compound  case  functional  remark  core-level Hf 4f7/2 binding-energy shift (relative to the substrate's own line) [eV]  initial-state part of the Hf 4f7/2 shift (relative to the substrate's own line) [eV]  final-state (screening) part of the Hf 4f7/2 shift (relative to the substrate's own line) [eV]
amorphous HfO2 with 6.7 OH per nm²  surface Hf atom (bonded to 6 O, and to N of the adsorbate; 3.2 Å below the adsorbate-free surface's top heavy atom) beside intact adsorbed SiH2(NMe2)2, coverage 0.84 per nm²  r²SCAN ΔSCF on r²SCAN+rVV10 geometries  its lab check passed, but had no case like this; one small patch, and a learned potential made the glass; less sure for a transition metal in a compound  0.29  0.27  0.02